crystal; method; remark; G0W0-BSE energy of the first direct exciton [eV]
defect chalcopyrite zinc gallium telluride; G0W0 with the Wannier-Mott model (from r2SCAN); with the binding by the Wannier-Mott model; 2.20